Compound; Space group; Case; Method; Remark; E_form [eV]
Cd4HgS3Te2; Cm; neutral V_Te defect (site 1 of 2), 30-atom supercell, referenced to the pure elements; HSE06 hybrid DFT; -; 2.2
AuAg14Bi; Amm2; neutral Ag vacancy (site 2 of 7), 32-atom cell, from the pure elements; r2SCAN meta-GGA; -; 0.9
Ge5Te6; C2/m; neutral Te vacancy (site 2 of 3), 33-atom cell, Ge-rich; DFT-LDA; doubtful: it includes the strain energy of another functional's geometry; 0.7
InB4N4P; R3m; neutral N-on-P antisite, 40-atom cell, from the pure elements; r²SCAN+rVV10; doubtful: it includes the strain energy of another functional's geometry; -1.6
MgY4Rh5; P4/mmm; neutral V_Y defect (14-fold site), 40-atom supercell, referenced to the pure elements; DFT (PBEsol); doubtful; 4.1
WSTe; -; neutral S vacancy in a sheet, 36-atom cell, from the pure elements; MACE-MPA-0 (machine-learned potential); -; 2.5
Ti2SnN; P63/mmc; neutral V_Ti defect, 32-atom supercell, referenced to the pure elements; r²SCAN+SOC; -; 2.0
Sr2ZnGa3Al4; P-4m2; neutral V_Sr defect, 40-atom supercell, referenced to the pure elements; HSE06 hybrid DFT; doubtful: it includes the strain energy of another functional's geometry; 3.0
VS2N3Cl2; P-1; neutral v_N defect (next to 1 S and 1 V), 32-atom supercell, referenced to the pure elements; rVV10; -; -0.1
Pd3S8; R-3; neutral Pd interstitial, 33-atom cell, S-rich; MACE-MPA-0 (machine-learned potential); -; -0.3
Sc3Ru3Ge2Si; P-62m; neutral Sc_Ru defect, 27-atom supercell, referenced to the pure elements; r2SCAN meta-GGA; -; 1.4
Pb2CdSSe2; Imm2; neutral V_Pb defect (site 1 of 2), 30-atom supercell, referenced to the pure elements; DFT-LDA; doubtful: it includes the strain energy of another functional's geometry; 2.0